Simulation summary

cubic SrTiO3 (Pm-3m) containing 1.0×10²¹ cm⁻³ substitutional Y on Sr sites (6.25% site fraction), non-SOC calculation, ordered array of neutral impurities, host at its undoped r2SCAN lattice constants
functional: TASK on r2SCAN geometries
remark: not checked against measurements; forms that distort the whole host were lower
Fermi velocity relative to that of the undoped band, corrected for supercell zone folding: 0.98
Fermi-surface spectral weight of the unfolded band: 99 %
Y character of the band at the Fermi surface: 0.2 %
host band weight on the substitution site before doping (at the Fermi surface): 0.1 %

cubic intermetallic OsAl [Pm-3m, #221], Zr diffusion by exchange with a vacancy, Zr substituting for Os together with an Os vacancy as the initial state, whose lowest-energy solute-vacancy complex places Zr on an Al site
functional: r2SCAN
q_Bader(Zr) at the transition state: 1.35 e
m_Zr at the TS: 0 μ_B
saddle-point relaxation volume: 12.6 Å^3
shortest Zr-Al interatomic distance at the saddle point: 2.77 angstrom
shortest Zr-Os interatomic distance at the saddle point: 2.85 angstrom

amorphous oxide with a metal composition of In:Ga:Zn = 1:3:6, Zn atom (bonded to 4 O at 1.90 to 2.32 Å), defect-free, melt-quenched sample 8
functional: r2SCAN
remark: such values missed their lab check; a learned potential made the glass; the sign means little, as η is near 1
⁶⁷Zn quadrupole coupling constant (C_Q): 31.2 MHz
η_Q: 0.94

CH3N(C)CH2CNCH(ads) → CH3N(C)CH2CNC(ads) + H(ads) on the Co(0001) surface
functional: RPBE//rev-vdW-DF2
remark: not checked against measurements
reaction energy relative to isolated adsorbed species, without coadsorbate interactions: -0.24 eV

rutile TiO2, Al_Ti-F_O, charge -1, spin 1/2, about C1 symmetry, nucleus: O with 1 Al at 1.88 Å and 2 Ti at 1.89 to 1.98 Å, 1.98 Å from the atom with the most spin
functional: HSE06
smallest-magnitude principal value of the ¹⁷O hyperfine tensor: 2.12 MHz
principal component of A(¹⁷O) with the second-largest magnitude: 2.77 MHz
oxygen-17 hyperfine interaction tensor eigenvalue farthest from zero: 3.78 MHz
core contribution to the ¹⁷O Fermi contact term: -1.40 MHz

polar orthorhombic (Pca21) HfO2 with Eu on 12.5% of the cation sites and compensating vacancies on 3.12% of the O sites, stress-free, one quasi-random Hf28Eu4O62 cell
functional: r2SCAN+rVV10
average first-shell bond length of Eu: 2.329 angstrom

AlN (10-10) slab with every top Al bonded to one NH2 and every top N to one H, plus 8.6 adsorbed HCl per nm², surface area of 0.93 nm² per cell
functional: r2SCAN+rVV10
remark: a rebuilt layer, which a real surface needn't reach
back bonds broken per computational cell: 6

a-SiO2 (4.1 OH/nm²), band of the antisymmetric C-H stretch of CH3 bonded to N (the 3rd highest in wavenumber of 3 such; one mode per cell) at the reacting site before the step O-H* + (O)2Hf(NEtMe)2* → (O)3Hf(NEtMe)* + HNEtMe (earlier: Hf(NEtMe)4 binds at O-H and loses NEtMe as HNEtMe, then the grafted group loses NEtMe as HNEtMe to another O-H), in-plane cell area of 1.5 nm²
functional: PBEsol
remark: not checked against measurements; one small patch, and a learned potential made the glass
I_IR per cell (E ⊥ surface): 0.9 km/mol